crystal  space group  system  theory  remark  result
(10-11)-oriented V6Fe7 surface  R-3m  slab thickness = 7.8 Å  DFT (PBEsol)  doubtful  density of states within about 0.2 eV of the Fermi level 1.356 states/eV per atom; spin polarisation near the Fermi level -1.15 %; largest spin moment on one atom 2.355 μB
Mo3VSe7Te  Cm  two-dimensional structure, 2L  rVV10  -  cleavage energy 0.5 J/m²
VCoPtPd  I-4m2  iridium substitutional on cobalt (Ir_Co), 1 in every 8 substituted  PET-OMat-S (machine-learned potential)  -  substitution energy -0.3 eV
Cu6InO8  Fm-3m  -  rMS-RPBEl  -  density of states within about 0.4 eV of the Fermi level 0.428 states/eV per atom
delafossite PdCoO2  R-3m  -  rVV10  -  density of states within about 0.4 eV of the Fermi level 0.255 states/eV per atom
Y2Co2Zn  P4/mbm  gallium substitutional on zinc (Ga_Zn), 1 in every 6 substituted  r2SCAN+rVV10  doubtful: it includes the strain energy of another functional's geometry  substitution energy -2.2 eV
MgCd2SeTe2  P3m1  neutral interstitial hydrogen atom (H_i), periodic cell with 36 atoms  hybrid DFT (HSE06)  -  calculated widest gap near the Fermi level 0.837 eV; calculated gap between filled and empty levels 0.000 eV
Ti5Nb2C6N  P1  neutral nitrogen-on-carbon antisite defect (N_C) (site 4 of 6), relative to the pure elements, supercell of 28 atoms  mBEEF  doubtful: it includes the strain energy of another functional's geometry  defect formation energy -1.5 eV
2H-gallium(II) sulfide  -  aluminum substitutional on sulfur (Al_S), 1 in every 16 substituted  r2SCAN+rVV10  -  lattice constant a 3.613 Å; lattice constant c 14.96 Å; mean distance from the doped site to its 3 nearest neighbours 2.485 Å; change in volume per atom -1.825 %
NiAlGe  F-43m  cobalt substitutional on nickel (Co_Ni), 1 in every 8 substituted  hybrid DFT (HSE06)  -  density of states within about 0.4 eV of the Fermi level 0.290 states/eV per atom
MgNi4O8  R-3m  -  optPBE-vdW  not the ground state  largest spin moment on one atom 1.542 μB
(100)-oriented Pt4Ni3Sn surface  I4/mmm  slab thickness = 7.8 Å  DFT (PBEsol)  -  surface energy 2.1 J/m²
La2NiPtO6  P2_1/c  -  DFT (r2SCAN)  -  volume 12 Å³ per atom
(110)-oriented half-Heusler YbPtSb surface  -  slab thickness = 6.9 Å  DFT (r2SCAN)  doubtful  surface energy 1.0 J/m²
V3Se4  P6_3/m  -  vdW-DF3-opt1  -  density of states within about 0.4 eV of the Fermi level 0.656 states/eV per atom
HfCuZn  P-62m  (10-10) surface, 5.8 Å film  r2SCAN+SOC  doubtful: it includes the strain energy of another functional's geometry  surface energy 2.3 J/m²